First-principles data

When ordered GaP0.5Sb0.5 (P-4m2) is calculated with PET-OMAD-S (machine-learned potential), the mean atomic volume is 24.0 Å^3/atom.
When WTiCN (R3m) is calculated with MS2, the mean atomic volume is 10.0 Å^3/atom.